Simulation summary

Formula, Functional, Remark, d-band center of surface-layer W relative to the Fermi level [eV]
W(110) under 3% of biaxial compression, r2SCAN+rVV10, -, -0.04
epitaxial two-monolayer W film constrained to the in-plane lattice of its Ta(110) substrate, r2SCAN+rVV10, the added element's arrangement is assumed, 0.22